Simulation summary

Zn2Sn2As3N (C2), Li_Zn defect, in equilibrium with the competing phases the host would decompose into by r²SCAN with HSE06 band edges → formation energy (charge 0, Fermi level at VBM) 1.47 eV, formation energy (charge -1, Fermi level at VBM) 1.48 eV